Computed values

crystal	symmetry	functional	mean linear thermal expansion at 300 K by PBEsol [10⁻⁶/K]	mean linear thermal expansion from 300 to 1000 K by PBEsol [10⁻⁶/K]	mean Grüneisen parameter at 300 K by PBEsol
zirconium niobium silicide ZrNbSi	P4/nmm, No. 129	PBEsol, quasi-harmonic to first order	6.0	6.5	1.35